Computed values

With rev-vdW-DF2, we obtain for 1T-HfSe2 in P-3m1 (at 6 GPa) a lowest zone-centre optic mode frequency (negative when imaginary) of 113.9 cm^-1. Calculations on Mg2Pb3 in R-3m with EAM (force field) (remark: doubtful: it relaxed to a cell whose proportions differ from the given one's by over 8%) yield a lowest zone-centre optic mode frequency (negative when imaginary) of 24.73 cm^-1. Calculations on CdS4Se2Zn5 in P3m1 with DFT-r2SCAN yield a lowest zone-centre optic mode frequency (negative when imaginary) of 31.38 cm^-1, an average lattice thermal conductivity at 300 K of 9.125 W m-1 K-1, a lattice thermal conductivity perpendicular to the c axis at 300 K of 10.33 W m-1 K-1 and an average lattice thermal conductivity of the isotopically pure crystal at 300 K of 9.473 W m-1 K-1. Calculations on Y3Zn2Si in P4/mmm with SevenNet-0 (machine-learned potential) yield a lowest zone-centre optic mode frequency (negative when imaginary) of 62.53 cm^-1.